BeCd2SSe2 in Imm2 | LMBJ | CBM effective mass 0.23 mₑ
C16H10ZnN4O2 in P-1, +2.4% strain along [100], no Poisson relaxation | GAM (remark: doubtful) | CBM effective mass 5.29 mₑ
BN in Fmm2, +3% shear strain between [100] and [010] | GFN1-xTB (tight binding) | CBM effective mass 0.94 mₑ
Sc2NbSbO8 in Cmmm, on the lattice of Sc2BiSbO8 | r2SCAN | CBM effective mass 0.80 mₑ
ZnGaAlS4 in I-4, pressure: 2 GPa | PBEsol | CBM effective mass 0.32 mₑ
Cs4MgAs2 in R-3m | mBEEF | CBM effective mass 0.29 mₑ
ScTlTe2O8 in P-3m1 | r2SCAN (remark: doubtful) | CBM effective mass 0.97 mₑ
K2Au2TiSe4 in C222 | rSCAN | CBM effective mass 0.48 mₑ
BaSrAl2F10 in Imm2 | PBEsol (remark: doubtful: it relaxed to a cell whose proportions differ from the given one's by over 8%) | CBM effective mass 0.55 mₑ
C5N4 in R3c, pressure: 3 GPa | GLLB-SC | CBM effective mass 1.93 mₑ
C12H10Cl2HgN2O4 in P-1, at 2 GPa | r2SCAN+D3(BJ) | CBM effective mass 3.30 mₑ
MgSiO3 in P2_1/c, biaxially strained by +3% in the (100) plane, cell otherwise fixed | PBEsol | CBM effective mass 0.42 mₑ